Calculations on TiPtNi₂ (space group Cmcm) with DFT-r2SCAN yield an e-ph coupling constant of 0.173 and a 300 K electron mean free path of 44.84 nm.
With DFT-PBEsol, we obtain for Na₂LaScSeS₃ (space group Pm) (constrained to the Na₂YScSeS₃ lattice) an ε(0) of 16.1.